DFT results

[MACE-MPA-0 (machine-learned potential)] trigonal Ge2NiPdPt2 in #156: shear modulus (Hill average) = 37.35 GPa, Young's modulus (Hill average) = 103.1 GPa, elastic constant C11 = 218.7 GPa, elastic constant C12 = 148.6 GPa, elastic constant C13 = 118.3 GPa, elastic constant C33 = 144.6 GPa